crystal  system  theory  remark  Fermi level position above the InAs VBM where the stable charge state changes between 0 and -1 [eV]
H-containing O vacancy near the interface of Al₂O₃ on an In-terminated InAs(001) surface  0.4 Å into the amorphous Al2O3 from interface 1, the upper cation-terminated (001) face of InAs against Al2O3  TASK  one site in one model; one charge is only metastable; the same calculation in HSE06 missed its lab check  0.96